Calculated properties

At the r²SCAN level, V3BO6 [Pnma] shows a K$_0$ of 211 GPa.